Computed values

With r2SCAN meta-GGA, we obtain for the (10-11) surface of GeSb2Se4 (R-3m) (10.6 Å film) a work function Φ of 5.04 eV.